Calculated properties

MACE-MPA-0 (machine-learned potential) gives orthorhombic Ge2BiSb3Se8 [C222] a formation enthalpy of -0.18 eV/atom.
DFT-PBEsol predicts that Sc3Y2AlN6 [Cm] has a formation enthalpy of -1.77 eV/atom.
DFT-PBEsol predicts that monoclinic YScInN3 [C2/m] (C2/m site ordering, fraction of unlike pairs = 57%) has a formation enthalpy of -1.23 eV/atom.
PET-MAD-S 1.6 (machine-learned potential) gives BaAlS2F [P4/mmm] a formation enthalpy of -2.35 eV/atom.
DFT-PBE predicts that monoclinic Ca6AuGa [C2/m] has a formation enthalpy of -0.28 eV/atom.
DFT-PBE predicts that Nd2Ni2Cd [P4/mbm] has a formation enthalpy of -0.36 eV/atom.
DFT-PBEsol gives orthorhombic ordered GaP0.75Sb0.25 [Amm2] (remark: doubtful: it includes the strain energy of another functional's geometry) a formation enthalpy of -0.26 eV/atom.
PET-OMat-S (machine-learned potential) gives orthorhombic Al2V3Mo3 [Pmm2] a formation enthalpy of -0.14 eV/atom.
MACE-MPA-0 (machine-learned potential) predicts that monoclinic Na4GeO3 [Cc] has a formation enthalpy of -1.54 eV/atom.
DFT-PBE predicts that tetragonal Pb2HfZrO6 [I4/m] (remark: doubtful: it includes the strain energy of another functional's geometry) has a formation enthalpy of -2.56 eV/atom.
DFT (LDA) predicts that orthorhombic Lu2In3Sn3 [Pmm2] (remark: doubtful: it includes the strain energy of another functional's geometry) has a formation enthalpy of -0.39 eV/atom.
TPSS gives monoclinic Cd3Zn2Se4Te [Cm] (remark: doubtful: it includes the strain energy of another functional's geometry) a formation enthalpy of -0.57 eV/atom.